Computed values

crystal & space group & theory & result \\
\hline
C$_5$H$_6$Cl$_3$GeN & P2$_1$/c, monoclinic & r2SCAN+rVV10 & minimum N–H interatomic distance 1.02 Å; minimum H–C interatomic distance 1.08 Å; minimum Ge–Cl interatomic distance 2.32 Å \\
TaNbC2 & R3m & r2SCAN & minimum Ta–C interatomic distance 2.17 Å; minimum Nb–C interatomic distance 2.23 Å \\
beta′-Gd$_2$Mo$_3$O$_{12}$ & - & r2SCAN & minimum Mo–O interatomic distance 1.75 Å; minimum Gd–O interatomic distance 2.26 Å \\
TlFeO2Br2 & Pmm2, orthorhombic & r2SCAN+U+rVV10 & minimum Fe–O interatomic distance 2.00 Å; minimum Tl–O interatomic distance 2.14 Å; minimum Fe–Br interatomic distance 2.57 Å; minimum Tl–Br interatomic distance 2.70 Å \\
C$_5$H$_3$Cl$_2$NS$_5$ & P$\bar{1}$, triclinic & r2SCAN+rVV10 & minimum C–H interatomic distance 1.09 Å; minimum C–N interatomic distance 1.37 Å; smallest carbon–carbon separation d$_{min}$ 1.38 Å; minimum C–Cl interatomic distance 1.69 Å; minimum C–S interatomic distance 1.73 Å; smallest sulfur–sulfur separation d$_{min}$ 2.05 Å \\
SrSn$_4$Se$_5$ & Immm, orthorhombic & r2SCAN+rVV10 & minimum Sn–Se interatomic distance 3.00 Å; minimum Sr–Se interatomic distance 3.02 Å \\
Fe$_2$IrPt$_2$ & Immm, orthorhombic & r2SCAN & minimum Fe–Pt interatomic distance 2.63 Å; minimum Fe–Ir interatomic distance 2.65 Å \\
ordered BaIn$_{0.5}$Al$_{0.5}$ & Amm2, orthorhombic & r2SCAN & smallest aluminum–aluminum separation d$_{min}$ 2.64 Å; minimum In–Al interatomic distance 2.74 Å; minimum Ba–Al interatomic distance 3.54 Å; minimum Ba–In interatomic distance 3.61 Å \\
Y$_2$NiSe & Cmcm, orthorhombic & r2SCAN & smallest nickel–nickel separation d$_{min}$ 2.57 Å; minimum Y–Ni interatomic distance 2.88 Å; minimum Y–Se interatomic distance 2.88 Å \\
SrAuSn & P$\bar{6}$m2, hexagonal & r2SCAN & minimum Au–Sn interatomic distance 2.79 Å; minimum Sr–Au interatomic distance 3.45 Å \\
Ca$_3$Cu$_2$Ga$_7$ & R$\bar{3}$m, rhombohedral & r2SCAN & minimum Cu–Ga interatomic distance 2.50 Å; smallest gallium–gallium separation d$_{min}$ 2.68 Å; minimum Ca–Cu interatomic distance 3.17 Å; minimum Ca–Ga interatomic distance 3.20 Å \\
CsTlRuO$_4$ & I$\bar{4}$, tetragonal & r2SCAN+rVV10 & minimum Ru–O interatomic distance 1.77 Å; minimum Tl–O interatomic distance 2.62 Å; minimum Cs–O interatomic distance 2.99 Å \\
ordered MgIn$_{0.5}$Al$_{0.5}$ & R$\bar{3}$m, rhombohedral & r2SCAN & minimum Mg–Al interatomic distance 2.95 Å; minimum Mg–In interatomic distance 3.11 Å \\
Mn$_2$IBr$_2$F & P3m1, trigonal & r2SCAN+U+rVV10 & minimum Mn–F interatomic distance 2.31 Å; minimum Mn–Br interatomic distance 2.70 Å; minimum Mn–I interatomic distance 2.83 Å \\
TlInVBr$_6$ & P$\bar{3}$1c, trigonal & r2SCAN+U+rVV10 & minimum V–Br interatomic distance 2.64 Å; minimum In–Br interatomic distance 2.69 Å; minimum Tl–Br interatomic distance 3.25 Å \\
K$_2$HgGeSe$_4$ & I$\bar{4}$2m, tetragonal & r2SCAN+rVV10 & minimum Ge–Se interatomic distance 2.38 Å; minimum Hg–Se interatomic distance 2.71 Å; minimum K–Se interatomic distance 3.31 Å \\
CaYMg & P4/nmm & r2SCAN & minimum Y–Mg interatomic distance 3.30 Å; minimum Ca–Mg interatomic distance 3.44 Å \\
Mg$_{14}$AgSn & P4/mmm, tetragonal & r2SCAN & minimum Mg–Ag interatomic distance 3.05 Å; smallest magnesium–magnesium separation d$_{min}$ 3.08 Å; minimum Mg–Sn interatomic distance 3.11 Å \\
K5Pu3O12 & P-62m & r2SCAN & minimum Pu–O interatomic distance 1.86 Å; minimum K–O interatomic distance 2.71 Å \\
Y$_4$Mg$_3$Ir & P4/mmm, tetragonal & r2SCAN & minimum Y–Ir interatomic distance 3.00 Å; minimum Y–Mg interatomic distance 3.27 Å \\
TaPt6Ga & P4/mmm & r2SCAN & smallest platinum–platinum separation d$_{min}$ 2.76 Å; minimum Ta–Pt interatomic distance 2.76 Å; minimum Pt–Ga interatomic distance 2.79 Å \\
K2NiRh3F12 & R-3m & r2SCAN+U & minimum Rh–F interatomic distance 1.98 Å; minimum Ni–F interatomic distance 1.99 Å; minimum K–F interatomic distance 2.80 Å \\
TiV$_4$Ga & Cmmm, orthorhombic & r2SCAN & smallest vanadium–vanadium separation d$_{min}$ 2.54 Å; minimum Ti–V interatomic distance 2.71 Å; minimum V–Ga interatomic distance 2.72 Å \\
Sc$_2$Pd$_8$As & P4/mmm, tetragonal & r2SCAN & minimum Pd–As interatomic distance 2.50 Å; minimum Sc–Pd interatomic distance 2.78 Å; smallest palladium–palladium separation d$_{min}$ 2.80 Å \\
HgMn(SeO4)2 & C2/m & r2SCAN+U & minimum Se–O interatomic distance 1.62 Å; minimum Mn–O interatomic distance 2.09 Å; minimum Hg–O interatomic distance 2.17 Å \\
LaMgSn & I4/mmm, tetragonal & r2SCAN & minimum Mg–Sn interatomic distance 3.14 Å; minimum La–Sn interatomic distance 3.29 Å \\
LaCr$_2$C$_2$ & Fddd, orthorhombic & r2SCAN & minimum Cr–C interatomic distance 2.01 Å; minimum La–C interatomic distance 2.75 Å \\
PuGe$_3$ & Pm$\bar{3}$m, cubic & r2SCAN & minimum Pu–Ge interatomic distance 3.01 Å \\
Y$_3$Cr$_2$N$_6$ & C2/m, monoclinic & r2SCAN & minimum Cr–N interatomic distance 1.78 Å; minimum Y–N interatomic distance 2.32 Å \\
Ba5CmO6 & C2/m & r2SCAN & Cm–O nearest-neighbor distance 2.43 Å; minimum Ba–O interatomic distance 2.69 Å \\
RbCeZn$_2$Br$_8$ & R$\bar{3}$, rhombohedral & r2SCAN+U & minimum Zn–Br interatomic distance 2.32 Å; minimum Ce–Br interatomic distance 2.93 Å; minimum Rb–Br interatomic distance 3.94 Å \\
Ti5MoPt4 & P4/mmm & r2SCAN & minimum Ti–Pt interatomic distance 2.70 Å; minimum Ti–Mo interatomic distance 2.73 Å \\